{"compound": "orthorhombic BeN₂Si", "system": "Beᵢ, under the most favorable growth conditions for the defect", "method": "r2SCAN with HSE06 band edges", "remark": "further charges may be stable", "formation energy (charge +2, Fermi level at VBM) [eV]": -2.45, "formation energy (charge +1, Fermi level at VBM) [eV]": 1.59, "formation energy (charge 0, Fermi level at VBM) [eV]": 6.21}